1. gaseous MgCp(SH), name: (cyclopentadienyl)(sulfanyl)magnesium: G0W0@ωB97X-D3(BJ)//ωB97X-D3(BJ) IE of occupied level 1, numbered from the top with degenerate levels merged 9.0 eV
2. gaseous MnS, name: manganese monosulfide: G0W0@ωB97X-D3(BJ)//ωB97X-D3(BJ) (remark: not checked against measurements) IE of occupied level 1, numbered from the top with degenerate levels merged 8.1 eV, IE of occupied level 2, numbered from the top with degenerate levels merged 8.4 eV, IE of occupied level 3, numbered from the top with degenerate levels merged 9.3 eV, IE of occupied level 4, numbered from the top with degenerate levels merged 9.7 eV, IE of occupied level 5, numbered from the top with degenerate levels merged 12.4 eV, IE of occupied level 6, numbered from the top with degenerate levels merged 12.6 eV
3. gaseous c-C5F8, name: octafluorocyclopentene: G0W0@ωB97X-D3(BJ)//ωB97X-D3(BJ) IE of occupied level 1, numbered from the top with degenerate levels merged 11.7 eV, IE of occupied level 2, numbered from the top with degenerate levels merged 13.2 eV, IE of occupied level 3, numbered from the top with degenerate levels merged 14.0 eV, IE of occupied level 4, numbered from the top with degenerate levels merged 15.7 eV, IE of occupied level 5, numbered from the top with degenerate levels merged 15.8 eV, IE of occupied level 6, numbered from the top with degenerate levels merged 16.2 eV
4. gaseous Ge(NCO)4, name: tetrakis(isocyanato)germane: G0W0@ωB97X-D3(BJ)//ωB97X-D3(BJ) IE of occupied level 1, numbered from the top with degenerate levels merged 11.8 eV, IE of occupied level 2, numbered from the top with degenerate levels merged 12.2 eV, IE of occupied level 3, numbered from the top with degenerate levels merged 12.6 eV, IE of occupied level 4, numbered from the top with degenerate levels merged 12.8 eV, IE of occupied level 5, numbered from the top with degenerate levels merged 16.6 eV, IE of occupied level 6, numbered from the top with degenerate levels merged 17.8 eV
5. gaseous ZnEt2, name: diethylzinc (DEZ): G0W0@ωB97X-D3(BJ)//ωB97X-D3(BJ) IE of occupied level 1, numbered from the top with degenerate levels merged 8.8 eV
6. gaseous VCl3(SH), name: trichloro(sulfanyl)vanadium: G0W0@ωB97X-D3(BJ)//ωB97X-D3(BJ) (remark: not checked against measurements) IE of occupied level 1, numbered from the top with degenerate levels merged 9.8 eV, IE of occupied level 2, numbered from the top with degenerate levels merged 10.5 eV, IE of occupied level 3, numbered from the top with degenerate levels merged 10.6 eV, IE of occupied level 4, numbered from the top with degenerate levels merged 11.8 eV, IE of occupied level 5, numbered from the top with degenerate levels merged 12.0 eV, IE of occupied level 6, numbered from the top with degenerate levels merged 12.3 eV
7. gaseous CuCl(CO), name: carbonylchlorocopper: G0W0@ωB97X-D3(BJ)//ωB97X-D3(BJ) (remark: not checked against measurements) IE of occupied level 1, numbered from the top with degenerate levels merged 10.2 eV, IE of occupied level 2, numbered from the top with degenerate levels merged 10.6 eV, IE of occupied level 3, numbered from the top with degenerate levels merged 11.6 eV, IE of occupied level 4, numbered from the top with degenerate levels merged 12.0 eV, IE of occupied level 5, numbered from the top with degenerate levels merged 12.1 eV, IE of occupied level 6, numbered from the top with degenerate levels merged 17.7 eV
8. gaseous Hf(MeCp)Me, name: methyl(methylcyclopentadienyl)hafnium: G0W0@ωB97X-D3(BJ)//ωB97X-D3(BJ) (remark: not checked against measurements; spin-contaminated) IE of occupied level 1, numbered from the top with degenerate levels merged 6.1 eV, IE of occupied level 2, numbered from the top with degenerate levels merged 9.0 eV, IE of occupied level 3, numbered from the top with degenerate levels merged 9.2 eV, IE of occupied level 4, numbered from the top with degenerate levels merged 12.7 eV, IE of occupied level 5, numbered from the top with degenerate levels merged 13.0 eV, IE of occupied level 6, numbered from the top with degenerate levels merged 13.0 eV
9. gaseous As(iPr)3, name: triisopropylarsine: G0W0@ωB97X-D3(BJ)//ωB97X-D3(BJ) IE of occupied level 1, numbered from the top with degenerate levels merged 8.1 eV, IE of occupied level 2, numbered from the top with degenerate levels merged 9.8 eV, IE of occupied level 3, numbered from the top with degenerate levels merged 12.0 eV, IE of occupied level 4, numbered from the top with degenerate levels merged 12.3 eV, IE of occupied level 5, numbered from the top with degenerate levels merged 13.6 eV, IE of occupied level 6, numbered from the top with degenerate levels merged 14.0 eV
10. gaseous RhOI, name: iodooxorhodium: G0W0@ωB97X-D3(BJ)//ωB97X-D3(BJ) (remark: not checked against measurements) IE of occupied level 1, numbered from the top with degenerate levels merged 9.3 eV, IE of occupied level 2, numbered from the top with degenerate levels merged 9.6 eV, IE of occupied level 3, numbered from the top with degenerate levels merged 9.9 eV, IE of occupied level 4, numbered from the top with degenerate levels merged 10.2 eV, IE of occupied level 5, numbered from the top with degenerate levels merged 10.6 eV, IE of occupied level 6, numbered from the top with degenerate levels merged 11.0 eV
11. gaseous NO, name: nitric oxide: G0W0@ωB97X-D3(BJ)//ωB97X-D3(BJ) (remark: not checked against measurements) IE of occupied level 1, numbered from the top with degenerate levels merged 9.7 eV, IE of occupied level 2, numbered from the top with degenerate levels merged 16.7 eV, IE of occupied level 3, numbered from the top with degenerate levels merged 16.8 eV, IE of occupied level 4, numbered from the top with degenerate levels merged 17.6 eV, IE of occupied level 5, numbered from the top with degenerate levels merged 18.0 eV, IE of occupied level 6, numbered from the top with degenerate levels merged 18.7 eV
12. gaseous BMe2(OPh), name: dimethyl(phenoxy)borane: G0W0@ωB97X-D3(BJ)//ωB97X-D3(BJ) IE of occupied level 1, numbered from the top with degenerate levels merged 8.9 eV, IE of occupied level 2, numbered from the top with degenerate levels merged 9.4 eV, IE of occupied level 3, numbered from the top with degenerate levels merged 11.0 eV, IE of occupied level 4, numbered from the top with degenerate levels merged 11.6 eV, IE of occupied level 5, numbered from the top with degenerate levels merged 12.7 eV, IE of occupied level 6, numbered from the top with degenerate levels merged 12.9 eV
13. gaseous CoOCl2, name: dichlorooxocobalt: G0W0@ωB97X-D3(BJ)//ωB97X-D3(BJ) (remark: not checked against measurements) IE of occupied level 1, numbered from the top with degenerate levels merged 11.6 eV, IE of occupied level 2, numbered from the top with degenerate levels merged 11.7 eV, IE of occupied level 3, numbered from the top with degenerate levels merged 12.0 eV, IE of occupied level 4, numbered from the top with degenerate levels merged 12.0 eV, IE of occupied level 5, numbered from the top with degenerate levels merged 12.3 eV, IE of occupied level 6, numbered from the top with degenerate levels merged 12.3 eV
14. gaseous SnHI3, name: hydridotriiodotin: G0W0@ωB97X-D3(BJ)//ωB97X-D3(BJ) IE of occupied level 1, numbered from the top with degenerate levels merged 9.9 eV
15. gaseous TiCpBr, name: bromo(cyclopentadienyl)titanium: G0W0@ωB97X-D3(BJ)//ωB97X-D3(BJ) (remark: not checked against measurements) IE of occupied level 1, numbered from the top with degenerate levels merged 7.0 eV, IE of occupied level 2, numbered from the top with degenerate levels merged 7.8 eV, IE of occupied level 3, numbered from the top with degenerate levels merged 9.6 eV, IE of occupied level 4, numbered from the top with degenerate levels merged 10.1 eV, IE of occupied level 5, numbered from the top with degenerate levels merged 10.1 eV, IE of occupied level 6, numbered from the top with degenerate levels merged 10.8 eV
16. gaseous GeHFCl, name: chlorofluorogermyl radical: G0W0@ωB97X-D3(BJ)//ωB97X-D3(BJ) (remark: not checked against measurements) IE of occupied level 1, numbered from the top with degenerate levels merged 9.9 eV, IE of occupied level 2, numbered from the top with degenerate levels merged 12.3 eV, IE of occupied level 3, numbered from the top with degenerate levels merged 12.7 eV, IE of occupied level 4, numbered from the top with degenerate levels merged 13.2 eV, IE of occupied level 5, numbered from the top with degenerate levels merged 13.7 eV, IE of occupied level 6, numbered from the top with degenerate levels merged 14.9 eV